Calculated properties

Formula; Symmetry; System; Theory; Remark; Result
Rh-Ag-Cu-Al compound RhAg₂CuAl₄; No. 156; -; HSE06 hybrid DFT; -; volume 16 Å³ per atom
Ti-Cu-Al compound Ti₄CuAl₃; No. 156; -; r2SCAN+SOC; -; volume 16 Å³ per atom
strontium aluminum bismuth oxide Sr₂AlBiO₆; No. 87; -; HSE06 hybrid DFT; -; "lattice constant a 5.559 Å; lattice constant c 8.030 Å; density 6.788 g/cm³; mean distance to the nearest neighbour 2.073 Å"
ordered FeRh₃Al₀.₅Ga₁.₅; No. 107; -; r2SCAN meta-GGA; -; magnetic moment 0.7 μB per atom
ordered Hf₀.₅Ti₀.₅S₂; No. 164; under biaxial strain of +3.6% in the (0001) plane, other dimensions fixed; SCAN+rVV10; -; theoretical smallest direct gap 0.596 eV
sodium terbium oxide NaTbO₂; No. 141; (001) in-plane biaxial strain of +1%; r2SCAN meta-GGA; -; theoretical band gap 1.3 eV
Ta-Pt-Al compound TaPt₂Al; No. 123; -; PET-OMat-S (machine-learned potential); -; "elastic constant C44 111.6 GPa; Poisson's ratio (Hill average) 0.334; longitudinal speed of sound in a polycrystal 4.435 km/s; transverse speed of sound in a polycrystal 2.215 km/s; elastic Debye temperature 297.0 K"
Sn2STe; Pmn21; -; rVV10; without LO-TO splitting; highest zone-center phonon 239 cm⁻¹